RbSrCaO6I (#146), under 10 GPa pressure; PBEsol0; calculated lowest direct bandgap: 6.728 eV
MgSrNF (R3m); DFT-LDA; calculated lowest direct bandgap: 1.279 eV
Ba3SrTaNbSe9 (#156); WC (remark: doubtful: the gap is so narrow that the bands may be crossed or inverted); calculated lowest direct bandgap: 0.097 eV
dipotassium ditelluride (KTe) (#55), with the lattice vectors of RbTe; HSE; calculated lowest direct bandgap: 1.546 eV